First-principles data

formula & symmetry & method & arithmetic mean of the Voigt and Reuss shear moduli [GPa] & modulus of elasticity (Hill average) [GPa] & C11 [GPa] & C12 [GPa] & C44 [GPa] \\
\hline
FeSrBaH$_{6}$ & F$\bar{4}$3m, no. 216 & SevenNet-0 (machine-learned potential) & 14.59 & 38.28 & 59.76 & 20.91 & 12.04 \\